{"compound": "MgO in the rock-salt structure with Ba occupying 4 of the 16 Mg sites in the cell", "system": "monodomain at 0 K and constant strain, one unstressed quasi-random configuration, SG P1, pseudocubic lattice parameters a ≤ b ≤ c", "method": "r²SCAN+rVV10 with PBEsol's Born charges and ε∞", "remark": "this method missed its lab check; the rock-salt cell is probably only metastable; the rock-salt cell is partly reconstructed; r2SCAN+rVV10 misses the rise in permittivity seen in real (Be,Mg)O films", "lowest principal value of the static dielectric constant κ": 12.2, "middle principal value of the diagonalised static permittivity tensor": 13.3, "static dielectric constant εs (largest principal component)": 18.4}
{"compound": "rutile TiO2 with 2 Al for Ti and 1 O vacancy in 8 formula units", "system": "lowest arrangement found, (100) film clamped to the lattice of RuO2, space group P1, the ideal rutile cell's axes, single domain at 0 K and fixed strain", "method": "r²SCAN+rVV10 with PBEsol's Born charges and ε∞", "remark": "this method missed its lab check; functionals give different space groups; the cell is polar, so this may be a frozen ferroelectric's response; undoped rutile TiO2 comes out much too soft", "lowest principal value of the static dielectric constant κ": 28.8, "middle principal value of the diagonalised static permittivity tensor": 31.8, "static dielectric constant εs (largest principal component)": 67.0}
{"compound": "perovskite-type SrTiO₃", "system": "(001) film at 0% biaxial strain, space group Cc, pseudocubic axes a ≤ b, single domain at 0 K and fixed strain", "method": "GGA-PBEsol", "remark": "the same calculation in r2SCAN+rVV10 missed its lab check; a very soft mode makes the permittivity uncertain normal to the film; functionals disagree on how polar it is; the cell is polar, so this may be a frozen ferroelectric's response; its symmetry isn't settled; omits the quantum motion that keeps real SrTiO3 non-polar", "lowest principal value of the static dielectric constant κ": 142, "middle principal value of the diagonalised static permittivity tensor": 277, "static dielectric constant εs (largest principal component)": 329}
{"compound": "perovskite SrTiO3 with 1 La for Sr and 1 Na for Sr in 8 formula units", "system": "lowest arrangement found, stress-free, space group C2, pseudocubic axes a ≤ b ≤ c, single domain at 0 K and fixed strain", "method": "GGA-PBEsol", "remark": "the same calculation in r2SCAN+rVV10 missed its lab check; a very soft mode makes the permittivity uncertain along one axis; functionals disagree over twofold along one direction; functionals disagree on whether it's polar; the cell is polar, so this may be a frozen ferroelectric's response; omits the quantum motion that keeps real SrTiO3 non-polar", "lowest principal value of the static dielectric constant κ": 225, "middle principal value of the diagonalised static permittivity tensor": 378, "static dielectric constant εs (largest principal component)": 1100}
{"compound": "perovskite-type SrTiO₃", "system": "coherent (110) film on SrMoO₃, SG P1, axes apc ≤ bpc, monodomain, 0 K, const. strain", "method": "r²SCAN+rVV10 with PBEsol's Born charges and ε∞", "remark": "this method missed its lab check; the cell is polar, so this may be a frozen ferroelectric's response; its symmetry isn't settled; omits the quantum motion that keeps real SrTiO3 non-polar", "lowest principal value of the static dielectric constant κ": 71.1, "middle principal value of the diagonalised static permittivity tensor": 143, "static dielectric constant εs (largest principal component)": 219}
{"compound": "8-formula-unit anatase TiO₂ supercell with 3 Ce substituted for Ti", "system": "stress-free P1 structure, one SQS configuration, indexed on the ideal anatase cell with a ≤ b, 0 K single-domain value at constant strain", "method": "GGA-PBEsol", "remark": "the same calculation in r2SCAN+rVV10 missed its lab check; the anatase cell is probably only metastable; the anatase cell is partly reconstructed; functionals give different forms of the anatase cell; functionals disagree on how polar it is", "lowest principal value of the static dielectric constant κ": 21.8, "middle principal value of the diagonalised static permittivity tensor": 23.3, "static dielectric constant εs (largest principal component)": 40.7}
{"compound": "rock-salt MgO with 4 Be for Mg in 16 formula units", "system": "one quasi-random cell, (111) film at -1% biaxial strain, space group P1, pseudocubic axes a ≤ b ≤ c, single domain at 0 K and fixed strain", "method": "r²SCAN+rVV10 with PBEsol's Born charges and ε∞", "remark": "this method missed its lab check; for one orientation of the dopants; r2SCAN+rVV10 misses the rise in permittivity seen in real (Be,Mg)O films", "lowest principal value of the static dielectric constant κ": 8.46, "middle principal value of the diagonalised static permittivity tensor": 8.87, "static dielectric constant εs (largest principal component)": 11.0}
{"compound": "perovskite-type CaTiO₃ in which hafnium replaces 4 of the titanium atoms in 8 formula units", "system": "monodomain at 0 K and constant strain, one unstressed quasi-random configuration, SG P1, pseudocubic lattice parameters a ≤ b ≤ c", "method": "LDA", "remark": "the same calculation in r2SCAN+rVV10 missed its lab check; the cell is polar, so this may be a frozen ferroelectric's response; r2SCAN+rVV10 overestimates undoped CaTiO3's permittivity", "lowest principal value of the static dielectric constant κ": 36.3, "middle principal value of the diagonalised static permittivity tensor": 44.6, "static dielectric constant εs (largest principal component)": 58.6}
{"compound": "perovskite cell of 8 SrTiO₃ units with co-substitution of 1 Sr by La and 1 Ti by Ga", "system": "monodomain at 0 K and constant strain, one unstressed quasi-random configuration, SG P1, pseudocubic lattice parameters a ≤ b ≤ c", "method": "LDA", "remark": "the same calculation in r2SCAN+rVV10 missed its lab check; functionals disagree on how polar it is; the cell is polar, so this may be a frozen ferroelectric's response; omits the quantum motion that keeps real SrTiO3 non-polar", "lowest principal value of the static dielectric constant κ": 170, "middle principal value of the diagonalised static permittivity tensor": 187, "static dielectric constant εs (largest principal component)": 276}
{"compound": "rutile-phase TiO₂ containing 1 Y in place of Ti and 1 F in place of O per 8 formula units", "system": "lowest-energy configuration found, relaxed at zero stress, space group Cm, ideal rutile axes a ≤ b, single domain, clamped, 0 K", "method": "r²SCAN+rVV10 with PBEsol's Born charges and ε∞", "remark": "this method missed its lab check; undoped rutile TiO2 comes out much too soft", "lowest principal value of the static dielectric constant κ": 32.1, "middle principal value of the diagonalised static permittivity tensor": 62.6, "static dielectric constant εs (largest principal component)": 101}
{"compound": "perovskite-type BaTiO₃ in which tin replaces 2 of the titanium atoms in 8 formula units", "system": "one quasi-random cell, stress-free, space group Cm, pseudocubic axes a ≤ b ≤ c, single domain at 0 K and fixed strain", "method": "r²SCAN+rVV10 with PBEsol's Born charges and ε∞", "remark": "this method missed its lab check; the cell is polar, so this may be a frozen ferroelectric's response", "lowest principal value of the static dielectric constant κ": 23.0, "middle principal value of the diagonalised static permittivity tensor": 38.8, "static dielectric constant εs (largest principal component)": 41.1}
{"compound": "MgO in the rock-salt structure with Be occupying 1 of the 16 Mg sites in the cell", "system": "monodomain R3m crystal, stress-free lattice, a ≤ b ≤ c in the pseudocubic frame, fixed-strain values at 0 K", "method": "LDA", "remark": "the same calculation in r2SCAN+rVV10 missed its lab check; r2SCAN+rVV10 misses the rise in permittivity seen in real (Be,Mg)O films", "lowest principal value of the static dielectric constant κ": 9.69, "middle principal value of the diagonalised static permittivity tensor": 9.69, "static dielectric constant εs (largest principal component)": 10.5}
{"compound": "perovskite-type SrTiO₃ in which cadmium replaces 1 of the strontium atoms in 4 formula units", "system": "stress-free, space group Amm2, pseudocubic axes a ≤ b ≤ c, single domain at 0 K and fixed strain", "method": "LDA", "remark": "the same calculation in r2SCAN+rVV10 missed its lab check; functionals disagree over twofold along one direction; functionals disagree on how polar it is; the cell is polar, so this may be a frozen ferroelectric's response; omits the quantum motion that keeps real SrTiO3 non-polar", "lowest principal value of the static dielectric constant κ": 126, "middle principal value of the diagonalised static permittivity tensor": 433, "static dielectric constant εs (largest principal component)": 640}
{"compound": "rutile-structured TiO₂ with 2 aluminum substituted for titanium and 1 missing oxygen atom per 16 formula units", "system": "lowest arrangement found, (110) film strained 50% of the way to the lattice of IrO2, space group Cm, the ideal rutile cell's axes a ≤ b, single domain at 0 K and fixed strain", "method": "LDA", "remark": "the same calculation in r2SCAN+rVV10 missed its lab check; the rutile cell can't hold a distortion that may lower it; for one orientation of the dopants; the cell is polar, so this may be a frozen ferroelectric's response; undoped rutile TiO2 comes out much too soft", "lowest principal value of the static dielectric constant κ": 65.3, "middle principal value of the diagonalised static permittivity tensor": 76.5, "static dielectric constant εs (largest principal component)": 101}
{"compound": "a (001) superlattice of rutile TiO2 and GeO2", "system": "1 and 3 cation planes in turn, stress-free, space group Cmmm, the ideal rutile cell's axes a ≤ b, single domain at 0 K and fixed strain", "method": "LDA", "remark": "the same calculation in r2SCAN+rVV10 missed its lab check; undoped rutile TiO2 comes out much too soft", "lowest principal value of the static dielectric constant κ": 18.4, "middle principal value of the diagonalised static permittivity tensor": 21.9, "static dielectric constant εs (largest principal component)": 28.8}
{"compound": "anatase TiO2 with 2 Ge for Ti in 8 formula units", "system": "one quasi-random cell, stress-free, space group C2/m, the ideal anatase cell's axes a ≤ b, single domain at 0 K and fixed strain", "method": "LDA", "remark": "the same calculation in r2SCAN+rVV10 missed its lab check", "lowest principal value of the static dielectric constant κ": 21.1, "middle principal value of the diagonalised static permittivity tensor": 31.4, "static dielectric constant εs (largest principal component)": 33.6}
{"compound": "anatase TiO₂:Bi,F (1 Bi replacing Ti, 1 F replacing O, 8-formula-unit cell)", "system": "lowest-energy arrangement identified, zero stress, space group P1, ideal anatase setting with a ≤ b, monodomain, clamped (constant-strain) response at 0 K", "method": "GGA-PBEsol", "remark": "the same calculation in r2SCAN+rVV10 missed its lab check; functionals give different space groups; the cell is polar, so this may be a frozen ferroelectric's response", "lowest principal value of the static dielectric constant κ": 28.9, "middle principal value of the diagonalised static permittivity tensor": 43.9, "static dielectric constant εs (largest principal component)": 120}
{"compound": "rutile TiO2 with 2 In for Ti and 2 Sb for Ti in 8 formula units", "system": "lowest arrangement found, stress-free, space group Cm, the ideal rutile cell's axes a ≤ b, single domain at 0 K and fixed strain", "method": "GGA-PBEsol", "remark": "the same calculation in r2SCAN+rVV10 missed its lab check; a very soft mode makes the permittivity uncertain along one axis; functionals disagree over twofold along one direction; functionals disagree on whether it's polar; the cell is polar, so this may be a frozen ferroelectric's response; undoped rutile TiO2 comes out much too soft", "lowest principal value of the static dielectric constant κ": 20.8, "middle principal value of the diagonalised static permittivity tensor": 26.9, "static dielectric constant εs (largest principal component)": 276}
{"compound": "Sn-doped rutile TiO₂ (1 Sn replacing Ti in 8 formula units)", "system": "(110) film clamped to the lattice of IrO2, space group P1, the ideal rutile cell's axes a ≤ b, single domain at 0 K and fixed strain", "method": "LDA", "remark": "the same calculation in r2SCAN+rVV10 missed its lab check; the cell is polar, so this may be a frozen ferroelectric's response; undoped rutile TiO2 comes out much too soft", "lowest principal value of the static dielectric constant κ": 121, "middle principal value of the diagonalised static permittivity tensor": 167, "static dielectric constant εs (largest principal component)": 415}
{"compound": "rutile TiO2 with 1 Al for Ti and 1 interstitial H in 8 formula units", "system": "lowest arrangement found, (001) film at +2% biaxial strain, space group P1, the ideal rutile cell's axes a ≤ b, single domain at 0 K and fixed strain", "method": "r²SCAN+rVV10 with PBEsol's Born charges and ε∞", "remark": "this method missed its lab check; undoped rutile TiO2 comes out much too soft", "lowest principal value of the static dielectric constant κ": 66.3, "middle principal value of the diagonalised static permittivity tensor": 98.9, "static dielectric constant εs (largest principal component)": 149}
{"compound": "Ca₃Ti₂O₇ in the Ruddlesden-Popper structure", "system": "(001) film at -2% biaxial strain, space group Cmc21, the ideal Ruddlesden-Popper cell's axes a ≤ b, single domain at 0 K and fixed strain", "method": "r²SCAN+rVV10 with PBEsol's Born charges and ε∞", "remark": "this method missed its lab check; the cell is polar, so this may be a frozen ferroelectric's response", "lowest principal value of the static dielectric constant κ": 29.3, "middle principal value of the diagonalised static permittivity tensor": 72.3, "static dielectric constant εs (largest principal component)": 78.0}
{"compound": "perovskite-type BaSnO₃", "system": "(110) film at -2% biaxial strain, space group Imma, pseudocubic axes a ≤ b, single domain at 0 K and fixed strain", "method": "GGA-PBEsol", "remark": "not checked against measurements; functionals give different space groups", "lowest principal value of the static dielectric constant κ": 17.4, "middle principal value of the diagonalised static permittivity tensor": 19.3, "static dielectric constant εs (largest principal component)": 19.3}
{"compound": "a (110) superlattice of rutile TiO2 and SnO2", "system": "2 and 2 cation planes in turn, stress-free, space group P-1, the ideal rutile cell's axes a ≤ b, single domain at 0 K and fixed strain", "method": "r²SCAN+rVV10 with PBEsol's Born charges and ε∞", "remark": "this method missed its lab check; undoped rutile TiO2 comes out much too soft", "lowest principal value of the static dielectric constant κ": 19.6, "middle principal value of the diagonalised static permittivity tensor": 22.7, "static dielectric constant εs (largest principal component)": 106}
{"compound": "rutile cell of 8 TiO₂ formula units in which 1 Ga and 1 Sb occupy Ti sites", "system": "Imm2 symmetry, lowest in energy of the configurations tested, zero-stress cell, axes as in ideal rutile (a ≤ b), single domain at constant strain and 0 K", "method": "GGA-PBEsol", "remark": "the same calculation in r2SCAN+rVV10 missed its lab check; a very soft mode makes the permittivity uncertain along one axis; the cell is polar, so this may be a frozen ferroelectric's response; undoped rutile TiO2 comes out much too soft", "lowest principal value of the static dielectric constant κ": 182, "middle principal value of the diagonalised static permittivity tensor": 227, "static dielectric constant εs (largest principal component)": 228}